post-reactive complex for SiCl₃(CH₂CH₂CH₃) + Si(NH₂)(OSiH₃)₃ → SiCl₂(NH₂)(CH₂CH₂CH₃) + SiCl(OSiH₃)₃ (gas phase), singlet; second reactant: a molecular model of an amino group on oxide; surface modeled: silicon oxynitride / ωB97X-D3(BJ) / r(Si–Cl) for the bond made in the reaction 2.05 Å / Mayer bond order (MBO) of the Si–Cl bond created during the reaction 1.12
AlCl₃ + SiH(CH₃)₃ → AlHCl₂ + SiCl(CH₃)₃ TS (ligand exchange, gas phase), along the singlet reaction coordinate / ωB97X-D3(BJ) / forming Si–Cl bond length 2.54 Å / Si–Cl Mayer bond order (forming bond) 0.44
first transition state in the aqueous cleavage of the Si-Cl bond of Si(OSiH3)(OH)2-Cl (a cluster model of SiO2 with leftover Cl) by acid hydrolysis with H3O⁺, 3 further explicit waters, etchant at 1 mol/L, associative path; at this point: Si-O forms / B3LYP-D4/C-PCM / length of the Si–Cl bond to the leaving group 2.145 Å / absolute value of the imaginary frequency 157 cm^-1 / forming Si–O bond distance 2.283 Å / angle θ between the incipient bond and the bond to the leaving group (LG) 178 deg
transition-state structure for the Si(CH₃)₃(Si(OSiH₃)₃) + HCl channel of the gas-phase SiCl(CH₃)₃ + SiH(OSiH₃)₃ reaction, singlet path; second reactant: a molecular model of a hydride; surface modeled: silica / ωB97X-D3(BJ) / Si-Cl distance (breaking bond) 3.14 Å / MBO(Si–Cl) for the breaking bond 0.15 / H-Si distance (breaking bond) 1.69 Å / MBO(H–Si) for the breaking bond 0.36 / r_Si–Si (bond being formed) 2.61 Å / Mayer bond order of the forming Si-Si bond 0.49
gaseous SiCl(NMe2)2⁻, singlet, anion of: chlorobis(dimethylamido)silicon / ωB97X-D3(BJ) / d(Si–Cl) 2.300 Å / shortest Si–N bond length (central atom to ligand) 1.781 Å / longest Si(center)–N(ligand) distance 1.823 Å / smallest ∠(Cl–Si–N) 95 deg / maximum bond angle θ(Cl-Si-N) 99 deg / angle between two Si–N bonds 97 deg
intermediate in the aqueous cleavage of the Si-Cl bond of SiH3-Cl by HF2⁻, 3 further explicit waters, etchant at 1 mol/L, associative path; at this point: adduct / B3LYP-D4/C-PCM / length of the Si–Cl bond to the leaving group 2.709 Å / interatomic distance between Si and F in the new bond 1.700 Å / ∠(new bond, bond to LG) 178 deg
gas-phase proton-transfer reaction SiH₂Cl₂ + HN(CH₃)₂ → SiH₂ClN(CH₃)₂ + HCl / ωB97X-D3(BJ) / r(Si–Cl) of the reacting bond in the first reactant 2.04 Å / Si–Cl Mayer bond order in the first reactant (reacting bond) 1.18 / Hirshfeld charge q_Si in reactant 1 0.35 e / length of the reacting H–N bond in the second reactant 1.01 Å / second-reactant Mayer bond order for the H–N bond that undergoes reaction 0.98
intermediate in the aqueous cleavage of the Si-Cl bond of SiCl2(OH)-Cl by OH⁻, 3 further explicit waters, etchant at 1 mol/L, associative path; at this point: adduct / B3LYP-D4/C-PCM / length of the Si–Cl bond to the leaving group 2.134 Å
gaseous SiCl2(NMe3), name: dichloro(trimethylamine)silicon / ωB97X-D3(BJ) / center-to-ligand Si-Cl separation 2.137 Å / d(Si–N) 2.056 Å / angle between two Si–Cl bonds 99 deg / bond angle ∠(Cl–Si–N) 94 deg
first transition state in the aqueous cleavage of the Si-Cl bond of Si(SiH3)3-Cl (a cluster model of silicon after a halogen's etch) by water (helped by H3PO4), 3 further explicit waters, etchant at 1 mol/L, associative path; at this point: Si-O forms / B3LYP-D4/C-PCM / length of the Si–Cl bond to the leaving group 2.280 Å / absolute value of the imaginary frequency 48 cm^-1 / forming Si–O bond distance 2.320 Å / angle θ between the incipient bond and the bond to the leaving group (LG) 176 deg
reactant complex of the gas-phase oxidative addition Ir(C2H4)Cp + SiH2Cl2 → Ir(SiH2Cl)(C2H4)CpCl, calculated as a singlet / ωB97X-D3(BJ) / Si-Cl bond length (bond that breaks during the reaction) 2.07 Å / Mayer bond order of the Si–Cl bond broken in the reaction 1.04 / r(Ir–Si) for the bond made in the reaction 3.25 Å / Mayer bond order (MBO) of the Ir–Si bond created during the reaction 0.09 / r(Ir–Cl) for the bond made in the reaction 2.43 Å / Mayer bond order (MBO) of the Ir–Cl bond created during the reaction 0.33
an intermediate of the gas-phase ligand exchange SiCl4 + AlH(CH3)2 → SiHCl3 + Al(CH3)2Cl, singlet, with both the old and the new bonds / ωB97X-D3(BJ) / Si-Cl bond length (bond that breaks during the reaction) 2.21 Å / Mayer bond order of the Si–Cl bond broken in the reaction 0.79 / Al-H bond length (bond that breaks during the reaction) 1.69 Å / Mayer bond order of the Al–H bond broken in the reaction 0.41 / r(Si–H) for the bond made in the reaction 1.63 Å / Mayer bond order (MBO) of the Si–H bond created during the reaction 0.53
fourth transition state in the aqueous cleavage of the Si-Cl bond of SiCl3-Cl by water (helped by HF), 3 further explicit waters, etchant at 1 mol/L, associative path; at this point: Si-Cl breaks / B3LYP-D4/C-PCM / length of the Si–Cl bond to the leaving group 2.505 Å / absolute value of the imaginary frequency 58 cm^-1
gaseous SiCl(NH2)3⁺, doublet, cation of: triaminochlorosilane / ωB97X-D3(BJ) / d(Si–Cl) 1.999 Å / shortest Si–N bond length (central atom to ligand) 1.667 Å / longest Si(center)–N(ligand) distance 1.741 Å / smallest ∠(Cl–Si–N) 108 deg / maximum bond angle θ(Cl-Si-N) 123 deg / θ_min(N–Si–N) 93 deg
the transition state of the gas-phase reaction SiCl(CH3)3 + SiH(NH2)3 → SiH(CH3)3 + SiCl(NH2)3, singlet path; second reactant: a molecular model of a hydride on nitride; surface modeled: silicon nitride / ωB97X-D3(BJ) / forming Si–Cl bond length 2.75 Å / Si–Cl Mayer bond order (forming bond) 0.27
gas-phase protolysis Si(CH3)3(N(CH3)2) + HCl → SiCl(CH3)3 + HN(CH3)2 / ωB97X-D3(BJ) / length of the newly formed Si–Cl bond in the first product 2.08 Å / Mayer bond index for the Si-Cl bond formed in the first product 1.09 / Hirshfeld charge of Si in the first product 0.39 e / newly formed H–N bond distance in product 2 1.01 Å / Mayer bond order of the second product's new hydrogen–nitrogen bond 0.98